Calculated properties

zinc lead tin oxide (ZnPb$_2$SnO$_5$) [P3m1] (under biaxial strain of -1.6% in the (0001) plane) was studied in rev-vdW-DF2, where its lattice constant a equals 3.298 angstrom, its unit-cell edge length c equals 15.07 angstrom, its crystallographic density D$_x$ equals 7.938 g/cm³, its average nearest-neighbor distance equals 2.140 angstrom, its minimum first-shell distance around Sn equals 2.117 angstrom and its maximum first-shell bond length around tin equals 2.175 angstrom.
Within PBE, MgZn4O5 [R3m] (at 5 GPa) is found to have a harmonic average of the effective mass of holes over crystal directions of 0.545 m_e.
titanium tin oxide (TiSnO$_4$) [Cmmm] was studied in MACE-MPA-0 (machine-learned potential), where its V/N equals 12 Å³/atom.
CoAgZn2 [P4/mmm] (+1% biaxial strain in the (001) plane) was studied in PW91, where its theoretical band-gap energy equals 0.0 eV.